Compound	Space group	System	Theory	Remark	Orientationally averaged effective hole mass (harmonic average) [mₑ]	observed
wurtzite aluminium phosphide	No. 186	-	LDA	-	0.439	-
WMo3O12	No. 6	under biaxial strain of +1.5% in the (001) plane	LDA	-	1.749	-
sodium antimony disulfide	No. 166	-	PBE	doubtful	0.765	-
Bi2RuTiO6	No. 148	-	PBEsol	doubtful: the gap is so narrow that the bands may be inverted	1.557	-
Si2CO6	No. 5	under uniaxial strain of +1.2% in the [010] direction	PBE+D3	-	2.688	-
Be4I5Br3	No. 1	under biaxial strain of -0.5% in the (001) plane	GLLB-SC	doubtful	2.919	-
Zr3S2Se4	C2/m	-	PBE+D3(BJ)	doubtful: the gap is so narrow that the bands may be inverted	0.407	-
AlGa2N3	No. 9	under uniaxial strain of -1.5% in the [100] direction	TASK	-	0.565	-
rock-salt ZnO	Fm-3m	-	WC	doubtful	0.761	ZnO (wurtzite, P63mc): hole mass 0.59 m_e
Ba3ZrTi2O9	Pmm2	at 3 GPa	r2SCAN	doubtful	1.322	-
SnZr2SiO8	No. 35	-	PBE	-	2.083	-
WMoTe4	-	sheet	PBEsol	-	0.539	-
MgZnSiGeO6	R3	+1.5% biaxial strain in the (0001) plane	PBE	doubtful	3.291	-
K2PtC2	No. 164	-	PBE	doubtful	0.505	-
Mg2ZnO3	P-3m1	-	PBE+D3(BJ)	-	1.108	-
CuBiSbCl	No. 156	under 0.5 GPa	PBE+D3(BJ)	doubtful	0.191	-